{"formula": "cobalt sulphate", "sg": "Cmcm, No. 63", "xc": "r2SCAN+U", "magnetic moment per atom [μB per atom]": 0.00}
{"formula": "Li2MgCr3S6O24", "sg": "P1, No. 1", "xc": "r2SCAN+U", "magnetic moment per atom [μB per atom]": 0.28}